First-principles data

| Compound | Space group | Functional | Energy relative to the composition-weighted average of NaCdAs and NaCdP in their F-43m forms [meV atom⁻¹] |
|---|---|---|---|
| Na2Cd2AsP | #115 | hybrid DFT (HSE06) | 3.074 |
| Na4Cd4AsP3 | #215 | DFT-LDA | 2.455 |